First-principles data

crystal; space group; theory; shear modulus [GPa]; Young's modulus [GPa]
LiMnPO4; Pnma; r2SCAN+U; 46; 119
RhFeO3; Pna21, no. 33; r2SCAN+U; 92; 245
Fe2Pd3CuAl6; P-3m1; r2SCAN; 66; 173
Tc4MnCu2NaO12; Immm, no. 71; r2SCAN+U+rVV10; 97; 256
Al2FeSb3; P3m1, no. 156; r2SCAN; 22; 57
InZnMgCuSe4; I-4, no. 82; r2SCAN+rVV10; 22; 59
MnCuBO3; P1, no. 1; r2SCAN+U; 12; 34
Ca2Ba2Sb2O; I4/mmm, no. 139; r2SCAN; 29; 71